crystal & symmetry & case & method & remark & surface energy σ [J m⁻²] \\
\hline
MgNi3N(100) surface & Pm-3m & spin-paired calculation & r2SCAN meta-GGA & - & 1.56 \\
Li4ZnWO6(11-1) surface & C2/m & - & r2SCAN meta-GGA & - & 0.80 \\
Fe2Zn(001) surface & C2/m & - & r2SCAN meta-GGA & - & 0.92 \\
ScCuSb(0001) surface & P-6m2 & - & r2SCAN meta-GGA & - & 0.92 \\
Sr2Zr5N8(112) surface & Cm & - & r2SCAN meta-GGA & - & 1.03 \\
BaCaLaZnO4F & Fmmm & (101) surface & r2SCAN meta-GGA & - & 0.90 \\
CaBiO(PO4) & P21/c & (101) surface & r2SCAN meta-GGA & - & 0.67 \\
Hf2GaAl(10-1) surface & P21/c & - & r2SCAN meta-GGA & - & 1.74 \\
CrRe3C2 & P-6m2 & (0001) surface, no spin & r2SCAN meta-GGA & - & 3.49 \\
Ba2Pd3(011) surface & Cmce & - & r2SCAN meta-GGA & - & 0.73 \\
Ca4V2O9(02-1) surface & P-1 & - & r2SCAN+U & - & 0.68 \\
K2CuSbSe4(301) surface & I-4 & - & r2SCAN meta-GGA & may be polar & 0.27 \\
AgCu3I4(120) surface & Pmn21 & - & r2SCAN meta-GGA & - & 0.12 \\
Zr3AlGe2Si3 & Fdd2 & (313) surface & r2SCAN meta-GGA & - & 1.45 \\
CuCdZnTe3(101) surface & Cm & - & r2SCAN+rVV10 & - & 0.50 \\
In2SbTe(111) surface & P4/mmm & - & r2SCAN+rVV10 & - & 0.52 \\
PtSbI(1-10) surface & P-1 & - & r2SCAN+rVV10 & - & 0.35 \\
tetragonal Mo2B(211) surface & - & - & r2SCAN meta-GGA & - & 3.08 \\
In7GaGe7O24(CO4) & P1 & (-212) surface plane & r2SCAN meta-GGA & may be polar & 1.02 \\
Sr2Pt(102) surface & Pnma & - & r2SCAN meta-GGA & - & 0.46 \\
Ca2MgSeS2(01-13) surface & P3m1 & - & r2SCAN meta-GGA & - & 0.60 \\
MgAl2Te4(102) surface & I-4 & - & r2SCAN+rVV10 & - & 0.57 \\
Mg46N31H3(11-1) surface & P1 & - & r2SCAN meta-GGA & may be polar & 1.16 \\
GaAl3Te5 & R32 & (11-20) surface & r2SCAN+rVV10 & - & 0.25 \\
Mg3B2N4(001) surface & C222 & - & r2SCAN meta-GGA & - & 1.06 \\
Zr6CN & P-31c & (11-23) surface & r2SCAN meta-GGA & - & 1.93 \\
LiFeIr3Al & P-6 & (10-10) surface & r2SCAN meta-GGA & - & 2.27 \\
Sr4Be4Ge19 & I-43m & (221) surface & r2SCAN meta-GGA & may be polar & 1.02 \\
Cd2RuCl6(110) surface & Pnnm & - & r2SCAN+rVV10 & - & 0.41 \\
Sr3CaHfO6(10-11) surface & R-3c & - & r2SCAN meta-GGA & - & 1.13 \\
NaPt3AgB & P6/mmm & (10-11) surface & r2SCAN meta-GGA & - & 1.36 \\
K3Nb3O6(BO3)2(100) surface & Pmc21 & - & r2SCAN meta-GGA & - & 1.09 \\